Calculated properties

| compound | case | functional | remark | ΔETS (vs. separated reactants) [eV] |
|---|---|---|---|---|
| a-HfO2 with 6.7 F/nm² | reaction MoO2Cl2 → MoO2Cl* + Cl*, 1.19 nm² supercell | HSE06-D3(BJ)//r2SCAN+rVV10 | r2SCAN+rVV10 missed its lab check on barriers; one patch of a glass that a learned potential made; the slab has a lower form | -0.14 |